First-principles data

| Formula | Space group | System | Method | Formation energy E_f [eV] |
|---|---|---|---|---|
| pilsenite (Bi4Te3) | R-3m, rhombohedral | V_Te⁰ (3-fold site), supercell of 28 atoms, under tellurium-rich conditions | MACE-MPA-0+D3(BJ) (machine-learned potential) | 1.59 |